First-principles data

Y$_{2}$CuGe$_{2}$O$_{8}$ (#8) was studied in r2SCAN, where its stiffness coefficient c$_{44}$ equals 59.9 GPa, its stiffness coefficient c$_{55}$ equals 64.4 GPa, its stiffness coefficient c$_{66}$ equals 23.4 GPa, its stiffness coefficient c$_{15}$ equals -16.5 GPa, its stiffness coefficient c$_{25}$ equals -2.4 GPa and its stiffness coefficient c$_{35}$ equals -46.0 GPa.